Q: What does r2SCAN give for La2 N13 Na1 Y11 (space group P4/mmm, No. 123)?
A: The volumetric mass density is 5.52 g/cm^3, the decomposition energy (negative if stable) is 39 meV/atom, the cohesive energy per atom is 6.10 eV per atom and the density of states at the Fermi energy is 0.05 per eV per atom.

Q: What does HSE06 give for GaGeTe (space group R-3m)?
A: The computed smallest direct band-gap energy E_g,dir is 0.91 eV.

Task: estimate the HSE06+D3 result for F1 O5 P1 W1 (space group Cmcm, No. 63).
Answer: mean atomic volume 15.8 A^3/atom

Task: estimate the r²SCAN+rVV10 result for In3 S1 Se4 (space group Cm, No. 8).
Answer: bulk modulus B_0 30 GPa

Task: estimate the HSE06 result for Be1 O6 Sr2 W1 (space group Fm-3m, No. 225).
Answer: computed energy band gap 4.09 eV

Q: What does r2SCAN give for Ag2 Hf4 Ni1 Te1 (space group Cmcm, No. 63)?
A: The net magnetic moment μ is 0.00 μ_B/atom.

Task: estimate the r2SCAN result for V5TcNi2 (space group P-4m2).
Answer: E_form -0.21 eV per atom

Q: What does r²SCAN+rVV10 give for a neutral Te vacancy in BiSb3Te3 (space group R-3m) (Te-rich)?
A: The formation enthalpy is 1.62 eV.